First-principles data

At the r2SCAN+rVV10 level, NiF2 (P-31m) shows a magnetic moment of 0.22 Bohr magnetons per atom.

According to DFT-PBE, NaMn3O6 (P1) has a magnetic moment of 0.20 Bohr magnetons per atom.

According to r2SCAN+rVV10, HgBaO2 (R-3m) has a magnetic moment of 0.00 Bohr magnetons per atom.

At the DFT-PBE level, cubic thallium fluorosilicate (Fm-3m) shows a magnetic moment of 0.00 Bohr magnetons per atom.

At the DFT (r2SCAN) level, InPd2Zr2 (P4/mbm) shows a magnetic moment of 0.00 Bohr magnetons per atom.

At the DFT (r2SCAN) level, NaAs (P21/c) shows a magnetic moment of 0.00 Bohr magnetons per atom.

According to DFT (r2SCAN), SiONH (Pna21) has a magnetic moment of 0.00 Bohr magnetons per atom.

At the DFT (r2SCAN) level, Ni2La9Te8 (R-3m) shows a magnetic moment of 0.00 Bohr magnetons per atom.

According to DFT-PBE, LaHSe (Pnma) has a magnetic moment of 0.00 Bohr magnetons per atom.

At the r2SCAN+rVV10 level, gallium(I) chloride (Cmcm) shows a magnetic moment of 0.00 Bohr magnetons per atom.

According to r2SCAN+rVV10, ZrNH (F-43m) has a magnetic moment of 0.00 Bohr magnetons per atom.

According to DFT-PBE, Re2Tm5O12 (C2/m) (remark: 4f moments left out) has a magnetic moment of 0.00 Bohr magnetons per atom.

According to r2SCAN+U, CrAgKO4 (P-3m1) has a magnetic moment of 0.00 Bohr magnetons per atom.

According to r2SCAN+U, Mn2CaO4 (Fddd) has a magnetic moment of 0.00 Bohr magnetons per atom.

At the DFT (r2SCAN) level, Ta3Zr7N5 (Amm2) shows a magnetic moment of 0.00 Bohr magnetons per atom.

At the r2SCAN+U level, CoCsO2 (P4/nmm) shows a magnetic moment of 0.00 Bohr magnetons per atom.

According to r2SCAN+U, ReV2O6 (P42/mnm) has a magnetic moment of 0.56 Bohr magnetons per atom.

According to DFT (r2SCAN), rhodium(III) oxide hydroxide (Fdd2) has a magnetic moment of 0.00 Bohr magnetons per atom.

At the DFT (r2SCAN) level, YMg2B6 (Pmma) shows a magnetic moment of 0.00 Bohr magnetons per atom.

At the r2SCAN+rVV10 level, MnAs2S4 (Ibam) shows a magnetic moment of 0.00 Bohr magnetons per atom.

According to DFT (r2SCAN), lanthanum nickel manganese oxide (Pmma) has a magnetic moment of 0.00 Bohr magnetons per atom. Measurements on La2NiMnO6 (double perovskite, P21/c) find a saturation moment per atom of 0.496 μB (ceramic, low temperature).

At the DFT (r2SCAN) level, Ba4CoFe3O11 (P4/mmm) shows a magnetic moment of 0.85 Bohr magnetons per atom.

At the r2SCAN+rVV10 level, YTlSe2 (P63/mmc) shows a magnetic moment of 0.00 Bohr magnetons per atom.

According to r2SCAN+rVV10, OsCs2O4Br2 (P1) has a magnetic moment of 0.00 Bohr magnetons per atom.